Computed values

## TaP (tantalum phosphide) [P6̄m2]
GGA-PBEsol results
lowest optical phonon at the zone centre (negative if imaginary): 349.2 cm⁻¹

## YSc₄InN₆ [Cm], -4.5% strain applied along the [010] axis
DFT-LDA results
electron effective mass: 0.28 electron masses

## Ti₇Cu₃Al₄ [P4mm]
DFT-LDA results
remark: doubtful: it includes the strain energy of another functional's geometry
formation energy: -0.26 eV per atom

## HgBe₃S₂Se₂ [Pmm2]
GGA-PBEsol results
elastic Debye temperature: 352.4 K

## AgSb₂Au [Cmmm], external pressure of 1.5 GPa
DFT-LDA results
volume: 21.2 Å³ per atom

## Cd₂SbVAs₄ [Pmm2]
GGA-PBEsol results
lowest optical phonon at the zone centre (negative if imaginary): 26.86 cm⁻¹

## Ta₃Pt₃Ge₂Si [P6̄], at the lattice parameters of Ta₃Co₃Ge₂Si
GGA-PBEsol results
density of states at the Fermi level: 0.667 states/eV per atom

## FePb₂TaO₆ [C2/m]
DFT-LDA results
remark: doubtful: the gap is so narrow that the bands may be crossed or inverted
computed band gap: 0.06 eV